Calculated properties

PET-MAD-S 1.6 (machine-learned potential) predicts that NbW₂ in No. 139 has an E_form of 0.0 eV/atom.
r²SCAN predicts that tetragonal TlSe in I4/mcm has an E_form of -0.4 eV/atom. Measurements on TlSe (I4/mcm) find a formation enthalpy of -14.57 kcal/mol, or -0.3159 eV/atom (298 K).